{"compound": "4H-Ge", "system": "[0001] axis strained uniaxially by +1%", "method": "LAK", "E(ε) − E(0) [meV per atom]": 1.155, "uniaxial tensile stress (negative in compression) [GPa]": 1.501}
{"compound": "PdGeS2Se", "space_group": "#12", "system": "(010)-plane biaxial strain: -0.75%", "method": "HSE06", "calculated lowest direct bandgap [eV]": 2.224}